Formula	Space group	Method	Remark	Formation energy per atom [eV atom⁻¹]
Si3NbC2N2	R3m	r2SCAN+D3(BJ)+SOC	doubtful: it includes the strain energy of another functional's geometry	-0.17
magnesium indium sulfide (MgIn2S3)	P-3m1	PET-OMat-S (machine-learned potential)	-	-0.70